DFT results

Cd2SnGeP4 (space group I-4); PET-MAD-S 1.6 (machine-learned potential) (remark: without LO-TO splitting); highest optical phonon frequency at Γ: 355 cm^-1
LaYCu2 (space group Fm-3m); GGA-PBEsol (remark: without LO-TO splitting); highest optical phonon frequency at Γ: 130 cm^-1
CsSrP (space group P4/nmm); DFT-LDA (remark: without LO-TO splitting); highest optical phonon frequency at Γ: 209 cm^-1
CaAgMgSi2 (space group I-4m2); PET-MAD-S 1.6 (machine-learned potential) (remark: without LO-TO splitting); highest optical phonon frequency at Γ: 446 cm^-1